Relaxed structures from a DFT study of the aqueous cleavage of the Si-O bond of Si(C(CH3)3)(CH3)2-OSiH3 (a cluster model of a silylated oxide or low-k film) by HF; 3 further explicit waters

They can include metastable forms and fragments. Learned potentials proposed many of the starting structures.

The reactants' complex (6 C, 1 F, 25 H, 4 O and 2 Si atoms, singlet), relaxed in B3LYP-D4 in a continuum of water:
38
pbc="F F F"
C 2.37 0.021 0.985
C 1.481 -0.544 -0.139
C 2.276 -1.588 -0.949
C 1.046 0.606 -1.068
Si -0.043 -1.38 0.609
C 0.421 -2.754 1.782
C -1.227 -1.984 -0.693
O -0.875 -0.208 1.499
Si -1.067 0.165 3.098
F -1.324 3.687 0.114
O -2.21 1.295 -2.672
O -2.411 1.557 0.006
O -0.592 3.532 -2.555
H 1.842 0.785 1.578
H 3.268 0.501 0.555
H 2.713 -0.765 1.676
H 1.677 -2.015 -1.77
H 2.625 -2.42 -0.317
H 3.169 -1.119 -1.401
H 0.425 0.247 -1.904
H 1.934 1.101 -1.503
H 0.471 1.373 -0.528
H -0.479 -3.193 2.241
H 0.949 -3.556 1.241
H 1.083 -2.401 2.589
H -1.569 -1.164 -1.341
H -0.748 -2.745 -1.329
H -2.112 -2.443 -0.222
H 0.249 0.253 3.776
H -1.755 1.475 3.164
H -1.891 -0.867 3.772
H -1.795 2.756 0.101
H -1.585 2.058 -2.745
H -1.692 0.521 -2.941
H -2.367 1.331 -0.963
H -1.863 0.886 0.475
H -0.742 3.689 -1.599
H 0.349 3.308 -2.624

The products' complex (6 C, 1 F, 25 H, 4 O and 2 Si atoms, singlet), relaxed in B3LYP-D4 in a continuum of water:
38
pbc="F F F"
C 0.537 1.622 2.463
C 0.274 1.159 1.016
C 0.791 2.227 0.031
C 1.002 -0.176 0.763
Si -1.585 0.925 0.781
C -2.276 -0.495 1.757
C -2.558 2.488 1.027
O 0.306 -2.782 -2.098
Si -0.711 -3.479 -0.994
F -1.795 0.52 -0.818
O -0.098 -0.306 -2.922
O 2.552 0.36 -2.561
O 2.988 -2.217 -1.66
H 0.177 0.888 3.202
H 1.622 1.75 2.626
H 0.053 2.588 2.681
H 0.599 1.946 -1.016
H 1.883 2.35 0.148
H 0.325 3.209 0.209
H 2.094 -0.036 0.857
H 0.702 -0.949 1.487
H 0.805 -0.566 -0.246
H -2.17 -0.297 2.836
H -1.752 -1.436 1.531
H -3.348 -0.631 1.54
H -2.488 2.816 2.077
H -2.185 3.303 0.388
H -3.623 2.321 0.794
H -0.83 -4.919 -1.33
H -2.046 -2.834 -1.045
H -0.164 -3.356 0.38
H -0.631 0.108 -2.219
H 0.105 -1.851 -2.42
H 0.82 0.042 -2.798
H 2.625 0.972 -1.812
H 2.797 -0.524 -2.192
H 2.052 -2.513 -1.759
H 3.15 -2.226 -0.704
